Simulation summary

* substitutional germanium on the indium site with additional hydrogen in the vicinity of the amorphous Al2O3/bixbyite In2O3(001) interface, distance to interface 1: 3.7 Å, bixbyite In2O3 side: HISS (remark: one site in one model; not checked against measurements) energy gained by binding a free H atom with the Fermi level at the top of the valence band of bixbyite In2O3 5.33 eV, energy cost of removing the bound H as a free atom with EF at mid-gap of bixbyite-phase In2O3 3.56 eV, E_bind(H) (isolated-atom reference, exothermic positive, EF = E_CBM of bixbyite In2O3) 1.78 eV